Mn5Ti3GeO18 (Cm) by r²SCAN -> density 4.72 g/cm^3, signed distance to the hull of all other phases (positive above) 40 meV atom⁻¹, cohesive energy (E_coh) 5.54 eV/atom